DFT results

At the the study of doping limits (r2SCAN, against HSE06's band edges) level, Al5C3N [P63mc, hexagonal] shows an E_C − E_F at the n-type doping limit of 0.447 eV and a p-type pinning level E_pin − E_VBM of 1.20 eV.

At the r2SCAN meta-GGA level, Ti4C2ON [R-3m, rhombohedral] shows a modulus of rigidity (G) of 170 GPa and an E-modulus of 419 GPa.

At the r2SCAN meta-GGA level, Ca5Rh2 [C2/c, monoclinic] shows a net spin moment of 0.00 μB per atom.

According to the study of a defect (r2SCAN, against HSE06's band edges), Ru_V in Ta9VO25 [I-4, tetragonal] has a defect formation energy for a midgap Fermi level, minimized over the allowed atomic chemical potentials of 1.13 eV.

According to RPBE, Pt5ZnAl2 [Cmmm, orthorhombic] (remark: on (221)) has a C_dl (RPBE) of 17.9 μF/cm² and an E_pzc from RPBE of 0.18 V.

According to r2SCAN+U, NaFe3O5 [Cmcm, orthorhombic] has a net spin moment of 0.00 μB per atom.

According to r2SCAN+rVV10, La5RuPb2 [Pbam, orthorhombic] has a modulus of rigidity (G) of 24 GPa and an E-modulus of 61 GPa.

At the r2SCAN meta-GGA level, WC-type NbN shows a ΔE_f of -1.33 eV per atom. Measurements on NbN (phase not stated) find a formation enthalpy of -1.28 eV/atom (298 K).